First-principles data

At the GGA-PBEsol level, Ta2V3Fe (R-3m) shows an elastic constant C33 of 360.2 GPa, an elastic constant C44 of 98.71 GPa, a Poisson's ratio (Hill average) of 0.324, a longitudinal speed of sound in a polycrystal of 5.614 km/s, a transverse speed of sound in a polycrystal of 2.867 km/s and an elastic Debye temperature of 396.3 K.
According to PET-OMAD-S (machine-learned potential), intermetallic Mo₆PtRh (Pm3̄, #200) has a volume of 15.1 Å³ per atom.
At the HSEsol level, intermetallic Co₂PtNiAl₂ (P4mm, #99) (remark: doubtful: the cell isn't fully relaxed) shows a calculated band gap of 0.00 eV.
According to GGA-PBEsol, Mg₂Cu₃S₄Te (R3m, #160) (-1.5% uniaxial strain along [0001]) has a density of states within about 0.2 eV of the Fermi level of 0.638 states/eV per atom, an energy relative to the unstrained cell of 1.319 meV/atom and a uniaxial stress, positive in tension of -1.314 GPa.
According to LDA, NaHSe (R3m, #160) has a formation energy of -0.62 eV per atom. Measurements on NaHSe (phase not stated) find a formation enthalpy of -27.8 kcal/mol (298 K).
According to PBEsol+DMFT, RbMoSO6 (P312) has a largest lasting moment of a d shell in the paramagnet of 0.850 μB and a largest instantaneous moment of a d shell of 1.651 μB.
According to HISS, intermetallic AgNi₂Ga (P4/mmm, #123) (remark: doubtful) has a mean Fermi velocity of 5.722 10⁵ m/s.
According to HSE, cadmium tin oxide (CdSnO₃) (R3c, #161) (remark: doubtful: it includes the strain energy of another functional's geometry) has an energy relative to the R-3 structure of 25.51 meV/atom.
At the r²SCAN level, luzonite-type In₀.₂₅Ga₀.₇₅P (remark: doubtful) shows a mean lattice thermal conductivity at 300 K of 62.73 W/(m K) and a mean lattice thermal conductivity at 300 K with a single isotope of each element of 65.67 W/(m K).
According to HSE, InGa2AlAs4 (P-42m) (remark: without LO-TO splitting) has a highest zone-center phonon frequency of 354 cm⁻¹.
At the MACE-MPA-0 (machine-learned potential) level, LiHg₂BSe₄ (I4̄, #82) (remark: without LO-TO splitting) shows a highest zone-center phonon frequency of 500 cm⁻¹.
At the r²SCAN level, zirconium molybdenum vanadium nitride (ZrMo₄VN₆) (R3, #146) shows a resistivity from phonons at 300 K (in the basal plane) of 38.33 μΩ cm, a resistivity from phonons at 300 K (along c) of 365.2 μΩ cm, an electron-phonon coupling constant λ of 0.731 and an electrons' mean free path at 300 K of 2.500 nm.